Computed values

## C15H6BrF4N (P-1, No. 2)
r2SCAN+rVV10 results
electric field gradient (EFG) V_zz at nitrogen nuclei: -7.76 ×10²¹ V/m²
(V_xx − V_yy)/V_zz at the N site: 0.15
magnitude of the N quadrupole coupling constant: 3.84 MHz
highest ν_NQR(N): 3.03 MHz
electric field gradient (EFG) V_zz at bromine nuclei: 84.7 ×10²¹ V/m²
(V_xx − V_yy)/V_zz at the Br site: 0.13

## La1 Np1 O6 Sc1 (P-31c, No. 163)
r2SCAN+U results
saturation magnetization: 0.086 T

## K2 Pb2 S1 Se2 (C2/m, No. 12)
r2SCAN+rVV10 results
V/N: 32.8 Å^3/atom

## Ca4 Ni4 Sn3 (Cmcm, No. 63)
DFT (r2SCAN) results
V/N: 22.0 Å^3/atom

## BaGa2Po4 (I422)
r2SCAN+rVV10 results
number of electrons in occupied 5p states per Ba atom: 6.0
occupied Ba 5p band center relative to the valence band maximum: -13.60 eV
number of electrons in occupied 4s states per Ga atom: 1.2
occupied Ga 4s band center relative to the valence band maximum: -6.28 eV
number of electrons in occupied 4p states per Ga atom: 1.8
occupied Ga 4p band center relative to the valence band maximum: -4.40 eV

## Cu4 Pd3 Pt2 (C2/m, No. 12)
DFT (r2SCAN) results
nearest-neighbour Pt–Cu distance: 2.61 Å
nearest-neighbour Pd–Cu distance: 2.62 Å

## O7 Ru2 Tm2 (Fd-3m, No. 227), 99Ru Mössbauer effect
DFT (r2SCAN) results
Ru Mössbauer shift δ (w.r.t. Ru metal): -0.23 mm/s
nuclear quadrupole coupling constant of ruthenium: -1.14 mm/s
electric field gradient (EFG) V_zz at ruthenium nuclei: -14.8 ×10²¹ V/m²
(V_xx − V_yy)/V_zz at the Ru site: 0.05

## Ga2 La1 Ni1 Pd1 (P4/nmm, No. 129)
DFT (r2SCAN) results
ħω_p (intraband, unscreened): 4.31 eV
minimum principal-axis bare plasma energy ħω_p,min: 2.98 eV
first (lowest) plasmon energy: 13.04 eV
plasmonic FOM (−Re ε/Im ε) at 633 nm: 0.54
percentage of solar radiation absorbed by an opaque slab: 36 %
visible light transmittance of a 10 nm film: 34 %

## Ba1 Pd2 Sn1 (Pmmn, No. 59)
DFT (r2SCAN) results
Ba 5d partial density of states at the Fermi level per eV per Ba atom: 0.53
Pd 4d partial density of states at the Fermi level per eV per Pd atom: 0.36
Sn 5s partial density of states at the Fermi level per eV per Sn atom: 0.051
Sn 5p partial density of states at the Fermi level per eV per Sn atom: 0.89

## BVO (C2, No. 5)
DFT (r2SCAN) results
nearest-neighbour V–O distance: 1.69 Å
nearest-neighbour Bi–O distance: 2.14 Å

## Co1 La1 Ni1 Si2 (I-4m2, No. 119)
DFT (r2SCAN) results
enthalpy of formation: -0.73 eV per atom

## In1 Rh5 Y6 (Immm, No. 71)
DFT (r2SCAN) results
number of electrons in occupied 5p states per In atom: 2.3
occupied In 5p band center relative to the Fermi level: -2.35 eV

## NaAgBrCl (P-6m2)
hybrid DFT (HSE06) results
calculated bandgap: 3.08 eV

## Nb9 S3 Te2 (P21/m, No. 11)
DFT (r2SCAN) results
enthalpy of formation: -0.66 eV per atom

## Be1 I1 La2 Ni1 (P-6m2, No. 187)
r2SCAN+rVV10 results
reflection dip wavelength λ_dip: 480 nm
reflectivity at the dip: 39 %

## Gd4 Si5 Zn3 (Pmm2, No. 25)
DFT (r2SCAN) results
mean Bader basin volume V_Bader of Gd: 18.2 Å3
mean Bader basin volume V_Bader of Zn: 17.8 Å3
mean Bader basin volume V_Bader of Si: 21.9 Å3